Computed values

DFT (PBEsol) gives tetragonal WSi2(001) (11.8 Å thick film) an average DOS within approximately ±0.2 eV of the Fermi level of 0.539 states/eV per atom.
r2SCAN+D3(BJ) gives a neutral vacant C site (next to 1 B) in Nb6BC3 in C2 (pure-element reservoirs, 30-atom supercell) a defect formation energy of 1.31 eV.
MACE-MPA-0+D3(BJ) (machine-learned potential) predicts that Ba2Sr2HfZr3O12 in P4mm has a heat of formation of -3.49 eV/atom.
DFT (PBEsol) gives HfNbO4 in I-4m2 an atomic volume of 13.4 Å³/atom.
DFT (PBEsol) gives a neutral N interstitial in MnS in R-3m (28-site supercell) (remark: doubtful: the result may have an error that comes from the set-up or the analysis) a highest spin magnetic moment among all atomic sites of 3.624 Bohr magnetons.
PBE+D3(BJ) predicts that ordered Sb2S1.5Se1.5 in Pmn21 has a mh* (harmonic average over directions) of 0.864 m_e.
r2SCAN meta-GGA gives HfZrTiN3 in Imm2 an average DOS within approximately ±0.4 eV of the Fermi level of 0.394 states/eV per atom.
DFT (PBEsol) gives Cd2HgSTe2(010) in Imm2 (4.5 Å thick film) a VBM depth below vacuum of 5.27 eV.